DFT results

Within vdW-DF-C09, MoWB4 in R-3m (R-3m order with 14% unlike pairs) (remark: doubtful: it includes the strain energy of another functional's geometry) is found to have an E_f of -0.46 eV per atom. Within r2SCAN+SOC, VZr3C2P2 in P-3m1, #164 (remark: doubtful: it includes the strain energy of another functional's geometry) is found to have an E_f of -1.10 eV per atom. Sr2TeCl2 in P-3m1 was studied in HLE16, where its CBM effective mass equals 0.70 m0. MgSiAsP in C2 (I212121 order) was studied in HSE06, where its theoretical band-gap energy equals 1.90 eV. MnCoF6 in R-3 was studied in WC (remark: doubtful: it includes the strain energy of another functional's geometry), where its E_f equals -2.20 eV per atom. Within r2SCAN, AuSn3Nb8C4 in Imm2, #44 is found to have a volume per atom of 15.7 Å³ per atom. Within HSE06, Rb3CoH6 in Fm-3m is found to have an a-axis lattice constant of 8.542 Å, a mass density of 3.425 g/cc, a mean distance to the closest neighbouring atom of 1.981 Å, a shortest center-to-vertex distance in the H coordination polyhedron of 1.566 Å and a longest center-to-vertex distance in the H coordination polyhedron of 1.566 Å. Within rev-vdW-DF2, CO2 in P42/mnm is found to have a B_0 of 8 GPa. In the lab, CO2 (I, Pa-3) shows a bulk modulus of 6.1 GPa. Within HSE06+D3(BJ), C10Br8N2 in P21/c is found to have a theoretical direct band gap of 3.480 eV and a m_h* (harmonic average over directions) of 3.459 m0. Within SCAN, CsCl-type AlIr (+3% uniaxial strain along [110]) is found to have an avg. Fermi velocity v_F of 3.593 10⁵ m/s, a total energy per atom referenced to zero strain of 12.63 meV/atom and a uniaxial stress (+ tensile, − compressive) of 10.80 GPa. Within r2SCAN+rVV10, rocksalt ThS is found to have a mean density of states in a window of roughly ±0.2 eV centred on E_F of 0.615 states/eV per atom. Sn2InAu8 in C2/m, #12 was studied in HSE03, where its volume per atom equals 19.2 Å³ per atom.